Calculated properties

| Compound | Space group | Theory | Result |
|---|---|---|---|
| Ba-Pd-Au compound BaPdAu11 | C2/m, #12 | DFT-r2SCAN | Ba 5d contribution to N(E_F) in states per eV per Ba atom 0.30; Pd 4d contribution to N(E_F) in states per eV per Pd atom 0.33; Au 5d contribution to N(E_F) in states per eV per Au atom 0.080 |
| Pt-Cu-Zn compound Pt2Cu3Zn | Cmmm, #65 | DFT-r2SCAN | Pt 5d contribution to N(E_F) in states per eV per Pt atom 0.29; Cu 3d contribution to N(E_F) in states per eV per Cu atom 0.14; Zn 3d contribution to N(E_F) in states per eV per Zn atom 0.005 |
| Nb-Mn-Rh compound Nb4MnRh5 | P4/mmm, #123 | DFT-r2SCAN | Nb 4d contribution to N(E_F) in states per eV per Nb atom 1.00; Mn 3d contribution to N(E_F) in states per eV per Mn atom 0.30; Rh 4d contribution to N(E_F) in states per eV per Rh atom 0.47 |
| Ga-Al-Sn compound GaAlSn | P21/m, #11 | DFT-r2SCAN | Ga 4s contribution to N(E_F) in states per eV per Ga atom 0.087; Ga 4p contribution to N(E_F) in states per eV per Ga atom 0.28; Al 3p contribution to N(E_F) in states per eV per Al atom 0.25; Sn 5s contribution to N(E_F) in states per eV per Sn atom 0.066; Sn 5p contribution to N(E_F) in states per eV per Sn atom 0.40 |